{"compound": "substitutional P on the Ir site in amorphous Ir45Ta55", "system": "averaged over sites", "method": "PBEsol on r2SCAN geometries", "remark": "not checked against measurements; a learned potential made the glass; only 2 sites gave a value", "substitution energy (against bulk P and bulk Ir) [eV]": 0.06}
{"compound": "In-Ga-O in the amorphous phase (In:Ga at. ratio 1:5)", "system": "O atom (bonded to 1 In and 2 Ga; 2.81 Å from the defect) at an O vacancy holding one H (charge -1; as H on metal; the missing O was bonded to 1 In and 2 Ga; nearest metals In at 1.8 Å, Ga at 2.0 Å, Ga at 2.2 Å, Ga at 3.3 Å and Ga at 3.5 Å)", "method": "LAK on r2SCAN geometries", "remark": "such values missed their lab check; a learned potential made the glass; metals trap two of the electrons, and in HSE06 such forms are almost never as stable as charge +1", "quadrupole coupling C_Q of ¹⁷O [MHz]": 4.26}
{"compound": "amorphous In-Ga-Zn oxide (In:Ga:Zn = 1:1:4)", "system": "Zn atom (bonded to 4 O; 3.89 Å from the defect) at interstitial H (charge -1; as H on metal; nearest metals Zn at 1.7 Å, In at 2.0 Å, Zn at 2.8 Å, In at 3.3 Å and Zn at 3.4 Å)", "method": "HSE06 on r2SCAN geometries", "remark": "such values missed their lab check; a learned potential made the glass; usually not the lowest form at this charge", "quadrupole coupling C_Q of ⁶⁷Zn [MHz]": 21.7}
{"compound": "HCl* → Cl* + H* on Si-terminated tetragonal WSi2(112) with 12.1 preadsorbed F atoms per nm²", "system": "1.24 nm² surface supercell", "method": "rev-vdW-DF2", "remark": "this method missed its lab check on clean surfaces' barriers; the surface itself rearranges; the layer rearranges into a higher form than its reference, and a lower one may exist; the layer has a lower arrangement that the search missed; the search may have missed a lower arrangement of the layer; may include a further rebuilding of the surface; the saddle is mainly another motion than the bond's breaking", "reverse activation barrier from the separately adsorbed products [eV]": 1.83}
{"compound": "hydrolysis of the In–N bond in the InN cluster model In(NH2)2(NH3)-NHIn(NH2)2(NH3) by H2O in aqueous solution", "system": "pure-water hydrolysis, 3 explicit water molecules added", "method": "ωB97M-V/SMD//B3LYP-D4", "remark": "this method missed its lab check; the change with temperature is unreliable; the metal has fewer neighbors than in many solids, so may react far more easily than its film; the metal may hold too few waters; ωB97M-V's barriers on metals are below measured ones; forms with a further bridge, which can be much lower, were left out", "Gibbs energy barrier at 80 °C (largest rise from the reactants or any minimum reached first) [kJ/mol]": 43.4, "log10 of the Eyring rate per bond in s⁻¹ (80 °C, in pure water)": 6.4, "Gibbs energy barrier at 160 °C (largest rise from the reactants or any minimum reached first) [kJ/mol]": 44.6, "log10 of the Eyring rate per bond in s⁻¹ (160 °C, in pure water)": 7.6}
{"compound": "monoclinic hafnia", "system": "nitrogen interstitial neighboring a substitutional zirconium impurity at the hafnium site (N_{i}–Zr_{Hf}), charge 0, spin 1/2, about C1 symmetry, nucleus: Hf with 7 O at 2.09 to 2.29 Å and 1 N at 2.18 Å, 2.18 Å from the atom with the most spin", "method": "r2SCAN on HSE06 geometries", "remark": "this charge is never the stable one; the isotropic part lacks core polarization", "isotropic ¹⁷⁷Hf hyperfine coupling a [MHz]": -11.3, "axial ¹⁷⁷Hf hyperfine coupling b (A∥ = a + 2b) [MHz]": 0.73}
{"compound": "tetragonal hafnium orthosilicate", "space_group": "I41/amd", "system": "hydrogen interstitial neighboring a substitutional lanthanum impurity at the hafnium site (H_{i}–La_{Hf}), charge state 0", "method": "r2SCAN meta-GGA", "remark": "such values missed their lab check", "initial-state O 1s binding-energy shift from the perfect crystal (one atom 1.3 Å from the defect's centre) [eV]": 1.82, "initial-state O 1s binding-energy shift from the perfect crystal (one atom 1.9 Å from the defect's centre) [eV]": -0.44, "initial-state O 1s binding-energy shift from the perfect crystal (one atom 2.3 Å from the defect's centre, the lower in value of 2 sorts there) [eV]": -0.38, "initial-state O 1s binding-energy shift from the perfect crystal (one atom 2.3 Å from the defect's centre, the higher in value of 2 sorts there) [eV]": -0.02, "initial-state O 1s binding-energy shift from the perfect crystal (one atom 2.9 Å from the defect's centre) [eV]": 0.35, "initial-state O 1s binding-energy shift from the perfect crystal (one atom 3.0 Å from the defect's centre) [eV]": 0.13}
{"compound": "CH3CHI adsorbed on Rh(111) precovered with 3.0 CH2CHCH2 per nm²", "system": "1.01 nm² cell", "method": "rev-vdW-DF2", "remark": "the layer rearranges into a higher form than its reference, and a lower one may exist; an adsorbed state may be short-lived", "shortest bond from adsorbate C to surface Rh [Å]": 2.01, "shortest bond from adsorbate I to surface Rh [Å]": 2.65, "C-H bond length within the adsorbate [Å]": 1.10, "C-C bond length within the adsorbate [Å]": 1.51, "C-I bond length within the adsorbate [Å]": 2.27}
{"compound": "Ga-Zn-O in the amorphous phase (Ga:Zn at. ratio 5:1)", "system": "O atom (bonded to 2 Ga; to 3 Ga without the defect; 2.40 Å from the defect) at an O vacancy holding one H (charge -1; as H on metal; the missing O was bonded to 3 Ga; nearest metals Ga at 1.8 Å, Ga at 1.8 Å, Ga at 2.5 Å, Ga at 3.4 Å and Ga at 3.7 Å)", "method": "LAK on r2SCAN geometries", "remark": "such values missed their lab check; a learned potential made the glass; metals trap two of the electrons", "quadrupole coupling C_Q of ¹⁷O [MHz]": -5.25}
{"compound": "silicon", "system": "chromium interstitial neighboring a substitutional gold dopant (Cr_{i}–Au_{Si}), ground-state configuration in each charge state", "method": "DD-r2SCAN", "transition level above valence band (0/-1) [eV]": 1.02, "pressure coefficient of the transition level's height above the valence band (0/-1) [meV/GPa]": 2, "pressure coefficient of the transition level's depth below the conduction band (0/-1) [meV/GPa]": -19}
{"compound": "tetragonal germania", "system": "substitutional calcium impurity at the germanium site (Ca_{Ge})", "method": "HSE06 hybrid DFT", "remark": "the host's gap may be too narrow", "transition level above valence band (0/-1) [eV]": 0.52, "transition level below conduction band (0/-1) [eV]": 3.26, "transition level above valence band (-1/-2) [eV]": 0.85, "transition level below conduction band (-1/-2) [eV]": 2.93}
{"compound": "(101)-oriented alpha-cristobalite SiO2 with 4.9 Q3 Si-OH surface sites per nm²", "system": "band of the O-H stretch of weakly hydrogen-bonded OH bonded to Si (the lower in wavenumber of 2 such; one mode per cell) at the reacting site before the step O-SiMe3* + SiCl4 → O-SiCl3* + SiMe3Cl (earlier: SiMe3(NMe2) binds at O-H and loses NMe2 as HNMe2), 1.6 nm² supercell", "method": "r2SCAN+rVV10", "remark": "not checked against measurements", "infrared intensity (per cell, field normal to the surface) [km/mol]": 15}
{"compound": "amorphous In-Zn oxide (In:Zn = 1:2)", "system": "O atom (bonded to 4 Zn; 3.35 Å from the defect) at an O vacancy (charge 0; the missing O was bonded to 1 In and 2 Zn; nearest metals Zn at 1.6 Å, Zn at 1.6 Å, In at 1.9 Å, Zn at 3.3 Å and Zn at 3.4 Å)", "method": "r2SCAN meta-GGA", "remark": "such values missed their lab check; a learned potential made the glass", "quadrupole coupling C_Q of ¹⁷O [MHz]": 4.22, "field-gradient asymmetry η": 0.63}
{"compound": "formation of [Ge(H3SiO4)(H2O)3]⁺ from [Ge(H2O)4]²⁺ and H3SiO4⁻ with release of H2O in aqueous solution", "system": "ligand, in any protonation state: silicate", "method": "ωB97M-V/SMD//B3LYP-D4 with no outer waters", "remark": "this method missed its lab check; the method's mean absolute error on like measurements is 9.3 log units", "log10 of the binding constant at 25 °C": 23.3, "standard Gibbs energy of reaction at 25 °C [kJ/mol]": -132.7}
{"compound": "CH* → C* + H* on N-precovered Ir(111) (3.9 N atoms/nm²)", "system": "1.03 nm² surface supercell", "method": "r2SCAN+rVV10//rev-vdW-DF2", "remark": "not checked against measurements", "reaction energy (each species adsorbed separately) [eV]": 0.66}
{"compound": "amorphous In-Ga-Zn oxide (In:Ga:Zn = 1:3:6)", "system": "Zn atom (bonded to 4 O at 1.99 to 2.05 Å), defect-free, quenched sample 7", "method": "r2SCAN with semicore states", "remark": "such values missed their lab check; a learned potential made the glass", "quadrupole coupling C_Q of ⁶⁷Zn [MHz]": -13.8}
{"compound": "amorphous oxide with a metal composition of In:Ga:Zn = 2:1:1", "system": "In atom (bonded to 4 O and 1 H; to 6 O without the defect; 2.07 Å from the defect) at an O vacancy holding two H (charge +2; as one H on metal and a hydroxyl; the missing O was bonded to 1 In, 2 Ga and 1 Zn; nearest metals Ga at 1.7 Å, Zn at 2.0 Å, In at 2.2 Å, Ga at 2.9 Å and In at 3.8 Å)", "method": "r2SCAN meta-GGA", "remark": "such values missed their lab check, which had only other elements; a learned potential made the glass", "quadrupole coupling C_Q of ¹¹⁵In [MHz]": 198, "field-gradient asymmetry η": 0.58}
{"compound": "amorphous oxide with a metal composition of In:Ga:Zn = 10:1:1", "system": "Ga atom (neighbours O at 1.85, 1.85, 2.03 and 2.13 Å; H at 1.64 Å; nearest metal In at 3.03 Å; 1.64 Å from the defect) at an O vacancy holding one H (charge +1; as H on metal; the missing O was bonded to 3 In and 1 Ga; nearest metals Ga at 1.8 Å, In at 2.2 Å, In at 2.5 Å, In at 2.8 Å and In at 3.6 Å)", "method": "HSE06 ΔSCF on r2SCAN geometries", "remark": "not checked against measurements; a learned potential made the glass; the structure isn't a minimum in HSE06; without the cell's charged background, about 0.2 eV higher per unit of positive charge", "core-level Ga 2p binding-energy shift (relative to its element's mean in the defect-free film) [eV]": 0.09}
{"compound": "a shorted capacitor of wurtzite Al0.75Y0.25N (0001) between C-ended TaC(111) electrodes", "system": "8 cation planes thick, ordered alloy with zigzag chains of the rarer cation, rock-salt TaC strained to fit the film, abrupt single-domain model", "method": "LDA on r2SCAN+rVV10 geometries", "remark": "the same calculation in HSE06 missed its lab check; the electrode is strained by up to 6.2%", "electron barrier (interface that the polarization points away from) [eV]": 0.94, "electron barrier (interface that the polarization points toward) [eV]": 1.76, "hole barrier (interface that the polarization points away from) [eV]": 1.84, "hole barrier (interface that the polarization points toward) [eV]": 1.02}
{"compound": "hexagonal zinc(II) oxide", "space_group": "P63mc", "system": "Cu_i at the threading screw dislocation (b = c), b = [0001], line direction [0001], lowest-energy core found, one defect every 10.4 Å along the line", "method": "r2SCAN meta-GGA", "distance from Cu to its nearest atom (at the core, charge +1) [Å]": 1.86, "Löwdin charge of Cu (at the core, charge +1) [e]": 0.71, "distance of its best site from the core's centre (charge +1) [Å]": 0.6, "excess Voronoi volume of its best site in the clean core (charge +1) [%]": 4.9}
{"compound": "Ga-Zn-O in the amorphous phase (Ga:Zn at. ratio 1:2)", "system": "O atom (neighbours Ga at 1.84 Å (which has 4 O), Ga at 1.92 Å (4 O), Zn at 1.97 Å (4 O), Zn at 2.42 Å (5 O)), quenched structure 1, no defects, broadening of 1 eV, energy axis shifted so the ZnO peak matches experiment", "method": "r2SCAN with half a core hole", "remark": "not checked against measurements; a learned potential made the glass", "peak cross-section of the O K-edge absorption (1st of 2 peaks) [Mb]": 1.43, "peak cross-section of the O K-edge absorption (2nd of 2 peaks) [Mb]": 0.71}
{"compound": "amorphous oxide with a metal composition of In:Ga:Zn = 5:1:3", "system": "O atom (of a hydroxyl; neighbours In at 2.12 Å (which has 5 O), In at 2.25 Å (6 O), In at 2.44 Å (6 O); H at 1.042 Å; 1.04 Å from the defect) at interstitial H (charge +1; as a hydroxyl; nearest metals In at 2.6 Å, In at 2.6 Å, In at 2.7 Å, In at 2.7 Å and In at 2.8 Å), 1 eV line broadening, absolute energy scale set by the measured peak of ZnO", "method": "r2SCAN with half a core hole", "remark": "not checked against measurements; a learned potential made the glass", "peak cross-section of the O K-edge absorption (1st of 3 peaks) [Mb]": 0.87, "peak cross-section of the O K-edge absorption (2nd of 3 peaks) [Mb]": 0.72, "peak cross-section of the O K-edge absorption (3rd of 3 peaks) [Mb]": 1.56}
{"compound": "bixbyite indium(III) oxide", "space_group": "Ia-3", "system": "substitutional zinc impurity at the indium site (Zn_{In}), In sublattice position coordinated by 6 O atoms, mean separation 2.19 Å, total spin magnetization 2 μB (charge state +1), 1 μB (charge state 0)", "method": "r2SCAN meta-GGA", "remark": "the same atoms are lower as another defect; such energies were too low in their lab check", "vertical emission energy if radiative (electron capture at charge +1) [eV]": 1.30}
{"compound": "perovskite SrTiO3/SrHfO3 (001) superlattice", "system": "2/2 cation-layer sequence, fully relaxed, Pmc2₁ symmetry, pseudocubic axes ordered a ≤ b", "method": "DFT (PBEsol)", "remark": "not checked against measurements; the cell is polar, so this may be a frozen ferroelectric's response; omits the quantum motion that keeps real SrTiO3 non-polar", "ionic polarization from formal charges [μC/cm²]": 13.7}
{"compound": "Si–O bond cleavage in water of the SiON model cluster Si(NH2)2(OH)–OSiH3 by OH⁻ accompanied by N(CH3)4⁺", "system": "with 3 extra water molecules treated explicitly, 1 mol L⁻¹ preassembled etchant, via an associative pathway", "method": "LC-ωPBE-D3(BJ)/SMD//B3LYP-D4", "remark": "this method missed its lab check", "Gibbs energy barrier at 25 °C (largest rise from the reactants or any minimum reached first) [kJ/mol]": 49.9, "log10 of the Eyring rate per bond in s⁻¹ (25 °C, 1 mol/L of preassociated etchant)": 4.0}
{"compound": "(0001)-oriented hexagonal La2O3 with a hydroxylated surface carrying 10.0 OH sites per nm²", "system": "Si atom (in SiH3; bonded to 3 H, and to O of the surface) of the adsorbed product of the step O-H* + SiH3(NiPr2) → O-SiH3* + HNiPr2, coverage 0.83 × 10¹⁴ cm⁻²", "method": "r2SCAN+rVV10", "remark": "one of several forms of this termination; the surface is metastable, as it has a lower form; the product may have lower forms", "shortest bond length Si-H [Å]": 1.49, "longest bond length Si-H [Å]": 1.51, "bond length Si-O (to the surface) [Å]": 1.60, "height above the adsorbate-free surface's top heavy atom [Å]": 1.4}
{"compound": "elementary step Si3H8(ads) + Cl(ads) → SiH3SiH2SiH2(ads) + HCl(ads) on CoSi(100) (Co/Si termination) precovered with 8.5 Cl atoms/nm²", "system": "1.17 nm² surface supercell", "method": "harmonic transition-state theory on RPBE//rev-vdW-DF2", "remark": "the surface itself rearranges; the layer rearranges into a higher form than its reference, and a lower one may exist; the barrier may be too high, as the path starts above the reactants' lowest state", "log10 of the backward rate constant in s⁻¹ (300 °C, per site at unit coverages)": -8.6}
{"compound": "amorphous In-Zn oxide (In:Zn = 2:1)", "system": "O atom (of those within 4 Å) whose 1s level changes most at an O vacancy (charge +2)", "method": "r2SCAN with a full core hole", "remark": "such values missed their lab check; a learned potential made the glass; some sites aren't minima in HSE06; some sites include a lasting rearrangement of the glass", "scatter (1σ) of the centroid of the O K-edge absorption (over 35 sites) [eV]": 0.19, "centroid of the O K-edge absorption (over 528 to 548 eV, with 1 eV broadening, calibrated to ZnO's measured peak, mean over the 4 sites where it's bonded to 2 In and 1 Zn) [eV]": 538.24, "centroid of the O K-edge absorption (over 528 to 548 eV, with 1 eV broadening, calibrated to ZnO's measured peak, mean over the 3 sites where it's bonded to 2 In and 2 Zn) [eV]": 538.35, "centroid of the O K-edge absorption (over 528 to 548 eV, with 1 eV broadening, calibrated to ZnO's measured peak, mean over the 4 sites where it's bonded to 3 In) [eV]": 538.32, "centroid of the O K-edge absorption (over 528 to 548 eV, with 1 eV broadening, calibrated to ZnO's measured peak, mean over the 9 sites where it's bonded to 3 In and 1 Zn) [eV]": 538.17, "centroid of the O K-edge absorption (over 528 to 548 eV, with 1 eV broadening, calibrated to ZnO's measured peak, mean over the 12 sites where it's bonded to 4 In) [eV]": 538.11}
{"compound": "wurtzite AlN", "space_group": "P63mc", "system": "Y on Al's site next to a vacancy of N, charge -2, spin 1/2, about Cs symmetry, nucleus: N with 4 Al at 1.86 to 1.99 Å, 3.53 Å from the atom with the most spin, mean of 2 alike", "method": "DD-PBE0 on HSE06 geometries", "isotropic ¹⁴N hyperfine coupling a [MHz]": 33.2, "axial ¹⁴N hyperfine coupling b (A∥ = a + 2b) [MHz]": 2.51, "net spin on the atom (in its Voronoi cell) [electrons]": 0.067}
{"compound": "amorphous oxide with a metal composition of In:Ga:Zn = 2:3:1", "system": "In atom (bonded to 5 O; to 6 O without the defect; 3.95 Å from the defect) at an O vacancy holding two H (charge +2; as one H on metal and a hydroxyl; the missing O was bonded to 1 In and 2 Ga; nearest metals Ga at 1.8 Å, In at 2.2 Å, Ga at 2.5 Å, Ga at 3.4 Å and Ga at 3.8 Å)", "method": "r2SCAN meta-GGA", "remark": "not checked against measurements; a learned potential made the glass; without the cell's charged background, about 0.2 eV higher per unit of positive charge; with the core hole its sign may differ", "initial-state In 1s binding-energy shift (relative to its element's mean in the defect-free film) [eV]": 0.33, "initial-state In 1s binding-energy shift (relative to the same atom without the defect) [eV]": 0.25}
{"compound": "Ru", "space_group": "P63/mmc", "system": "randomly placed Mg atoms on Ru sites, 12.0 per 100 lattice sites", "method": "DFT (PBEsol)", "root-mean-square displacement of the atoms from their lattice sites [Å]": 0.06, "largest principal strain against the perfect crystal at equal volume (in any cell, uncertain by up to 2 points) [%]": 0.7}
{"compound": "bare (10-10) face of beta-Si3N4", "system": "surface Si atom (bonded to H and 3 N; 0.5 Å above the adsorbate-free surface's top heavy atom) beside reacted SiH4 (split into SiH3 (on N) and H (on Si)), coverage 0.76 × 10¹⁴ cm⁻²", "method": "HSE06 ΔSCF on r2SCAN+rVV10 geometries", "remark": "its lab check passed, but had no case like this; other products may be lower", "core-level Si 2p3/2 binding energy (from the vacuum level of the adsorbate-free surface, calibrated to one measured line) [eV]": 107.40, "core-level Si 2p3/2 binding-energy shift (relative to the substrate's own line) [eV]": -0.03}